Calculated properties

| Compound | Symmetry | Theory | Result |
|---|---|---|---|
| tetragonal Mo2B | I4/mcm | r²SCAN | field gradient Vzz (Mo) 2.62 ×10²¹ V/m²; field gradient's asymmetry (Mo) 0.77; quadrupole coupling size (Mo) 1.40 MHz; highest NQR line (Mo) 0.383 MHz; field gradient Vzz (B) 1.20 ×10²¹ V/m²; field gradient's asymmetry (B) 0.00 |
| BaIn6Sn | P4/mmm, #123 | r²SCAN | nearest neighbours (In–In) 2.84 Å; nearest neighbours (In–Sn) 3.08 Å; nearest neighbours (Ba–In) 3.81 Å |
| LaSnTe | P4/nmm | r2SCAN+rVV10 | wavelength (dip in reflectance) 560 nm; reflectance (dip in reflectance) 29 % |
| IrRu4Sc5 | P4/mmm, #123 | r²SCAN | mean Bader charge (Sc) 1.51 e; mean Bader charge (Ru) -1.47 e; mean Bader charge (Ir) -1.65 e |